First-principles data

| compound | space group | case | functional | remark | highest phonon wavenumber at q = 0 (without LO–TO splitting) [cm^-1] |
|---|---|---|---|---|---|
| La2NiAlO6 | P4/mmm | - | CHGNet 0.3.0 (machine-learned potential) | without LO-TO splitting | 608 |
| HfSnO4 | P-4m2 | at 3 GPa | DFT-PBE | without LO-TO splitting | 678 |
| TiSiO4 | Cmmm | +1.6% biaxial strain in the (010) plane, other dimensions held | DFT-PBE | without LO-TO splitting | 801 |
| Zr2Rh | I4/mcm | -1.5% biaxial strain in the (001) plane | DFT-r2SCAN | without LO-TO splitting | 202 |
| Cu4NH | P-43m | +2.4% biaxial strain in the (001) plane | PET-OMat-S (machine-learned potential) | without LO-TO splitting | 1223 |
| ordered Mg0.5Hg0.5S | R3m, #160 | -1.5% biaxial strain in the (0001) plane | DFT-r2SCAN | without LO-TO splitting | 340 |
| Ag2Au3In2Sb3 | Pm, #6 | - | SevenNet-l3i5 (machine-learned potential) | doubtful: it relaxed to a cell whose proportions differ from the given one's by over 8%; without LO-TO splitting | 141 |
| scandium monoarsenide | F-43m, #216 | - | DFT-PBEsol | without LO-TO splitting | 248 |